Cu2GeSe3 (space group Cmc21), (110) surface, 11.7 Å film by PBEsol+D3(BJ) -> electron affinity 4.4 eV
ScSbSe$_{2}$Te, atomically thin sheet by LDA (remark: doubtful) -> electron affinity 4.2 eV
BeHgZnS$_{3}$ (beryllium mercury zinc sulfide) (space group Imm2), (100) surface, d$_{slab}$ = 7.4 Å by HSE06 -> electron affinity 3.8 eV
ordered Mg$_{0.4}$Cd$_{0.6}$Se$_{0.4}$Te$_{0.6}$ (space group Cm), (010) surface, d$_{slab}$ = 4.5 Å by HSE06 -> electron affinity 3.1 eV
Ga4Se3S (space group Cm), sheet, 1 layer by r2SCAN+D4 (remark: doubtful) -> electron affinity 3.6 eV
ordered Mg$_{0.25}$Zn$_{0.75}$O (space group P2$_{1}$/m), (010) surface, d$_{slab}$ = 7.5 Å by r2SCAN -> electron affinity 4.2 eV
imiterite (HgAg$_{2}$S$_{2}$) (space group P2$_{1}$/c), (100) surface, d$_{slab}$ = 11.6 Å by r2SCAN+D3(BJ)-ATM -> electron affinity 4.7 eV
RbCl$_{2}$F (space group P4/mmm), (110) surface, d$_{slab}$ = 8.4 Å by EV93 -> electron affinity 3.1 eV